Calculated properties

Compound & Symmetry & System & Method & Remark & Result \\
\hline
monoclinic Y4GeBiSe2 & P2/m & P_Bi center, 1-in-4 replacement & r2SCAN+SOC & doubtful: it includes the strain energy of another functional's geometry & energy of substitution -2.02 eV \\
trigonal SrLaCu2As2 & P-3m1 & - & HSE06 hybrid DFT & doubtful: it includes the strain energy of another functional's geometry & E_form -1.02 eV/atom \\
CrI3 & - & sheet & TPSS & - & IP 5.91 eV \\
monoclinic Sc3Ta2NbC6 & C2/m & (010) surface, t_film = 9.5 Å & r2SCAN+SOC & - & work function φ 3.53 eV \\
half-Heusler ZrNiGe & F-43m & (110) surface, t_film = 6.2 Å & r2SCAN meta-GGA & - & surface energy σ 2.27 J m⁻² \\
rhombohedral Y8CSe3S4 & R-3m & neutral v_Se center, pure-element reservoirs, 32-atom supercell & PET-OMat-S (machine-learned potential) & - & energy of formation 3.80 eV \\
SrPtGa3 & Cmcm & - & rev-vdW-DF2 & doubtful: it includes the strain energy of another functional's geometry & E_form -0.69 eV/atom \\
monoclinic NbW2MoS8 & Pm & ultrathin sheet, 1 ML & PET-OMat-S (machine-learned potential) & doubtful: it includes the strain energy of another functional's geometry & E_form -0.90 eV/atom \\